Simulation summary

Formula, Space group, Case, Method, Remark, Result, experiment
rock-salt SnSe, Fm-3m, -, PBEsol, -, cell parameter a 5.941 Å; density 6.263 g/cm³; mean nearest-neighbour (NN) spacing 2.970 Å; mean Se–neighbor distance (6 nearest neighbors) 2.970 Å, "a = 5.99 Å (NaCl type, 298 K); SnSe (orthorhombic, Pnma): density 6.18 g/cm³"
CuPt-ordered In0.5Ga0.5Sb, -, "(11-20) surface, 4.4 Å film", PBE+D3(BJ), doubtful: it includes the strain energy of another functional's geometry, surface energy per unit area 0.5 J/m^2, -
Al4P2S3, "P-6m2, #187", "(11-20) surface, 15.1 Å film", PBE, -, mean nearest-neighbour (NN) spacing 2.305 Å; separation of the film's two opposite outermost atomic planes 15.74 Å; minimum interatomic distance 2.194 Å, -
lanthanum monoxide, "Fm-3m, #225", -, MACE-MPA-0 (machine-learned potential), -, E_form -3.0 eV per atom, -
manganese monotelluride, "P-3m1, #164", "neutral Mn_i, 36-atom cell", PBEsol, -, density of electronic states g(E) within roughly 0.4 eV on either side of the Fermi level 0.513 states/eV per atom; degree of spin polarisation around EF -3.30 %; net μ_spin per cell 2.546 μB; largest local spin magnetic moment μ_spin 3.775 μB, -
B2NP, "P3m1, #156", -, MACE-MPA-0 (machine-learned potential), -, volume 9 A^3/atom, -
ordered In0.5Ga0.5Te, "P-6m2, #187", "P_Te (next to 3 Ga), 1 in 16", MACE-MPA-0+D3(BJ) (machine-learned potential), -, ΔE_sub 0.7 eV, -
C2NZr3, "P6322, #182", "(10-10) surface, 4.9 Å film", r2SCAN+SOC, -, density of electronic states g(E) within roughly 0.2 eV on either side of the Fermi level 0.528 states/eV per atom, -
ordered Ge0.5Si0.5O2, "P-421m, #113", "(100) surface, 6.5 Å film", HSE06@PBE, -, calculated min. direct gap 4.666 eV, -
AgAu2Pt3, "C2, #5", -, EAM (force field), -, volume 16 A^3/atom, -
NiRuSi4, "P4/mmm, #123", -, RPBE, -, density of electronic states g(E) within roughly 0.4 eV on either side of the Fermi level 0.343 states/eV per atom, -
Cd3ZnS4, P-42m, "neutral Zn interstitial, under -0.5% of biaxial strain in the (001) plane, 32-atom cell", PBEsol, -, maximum atomic displacement in the host lattice 0.159 Å, -
ordered TiSi0.5Ge0.5, "P2/m, #10", "Sb_Ge, under +1.5% of biaxial strain in the (001) plane (on the ordered crystal's own axes), 1 in 6", PBE, doubtful: it includes the strain energy of another functional's geometry, ΔE_sub 0.7 eV, -
ordered AlTa0.5Nb0.5N2O, "P1, #1", "neutral Vac_N (site 4 of 4), 30-atom cell", PBE, -, net μ_spin per cell 1 μB, -
ordered Ga0.6Al0.4P, "Cm, #8", "neutral Vac_Al (site 2 of 2), 30-atom cell, from the pure elements", LDA, doubtful: it includes the strain energy of another functional's geometry, E_form 5.0 eV, -
ordered In0.25Al0.375Ga0.375As, "C2, #5", -, HSE03, -, calculated electronic band gap 1.1 eV, -